1. TaSi2 (P6222), interstitial V: RPBE on r²SCAN geometries (remark: not checked against measurements) solution energy of V relative to bulk V 3.47 eV
2. RuO$_2$ (ruthenium dioxide) (#136), S interstitial, lowest-energy site, S coordinated by 3 O, host Ru atoms relaxed off their lattice sites, S supplied by H$_2$S releasing H$_2$: r²SCAN+rVV10 on rescaled r²SCAN geometries (remark: not checked against measurements; run without spin, though r2SCAN would give the crystal moments) E$_{sol}$ (no ZPE) 3.57 eV, zero-point-corrected dissolution energy (zero-point term from r²SCAN) 3.55 eV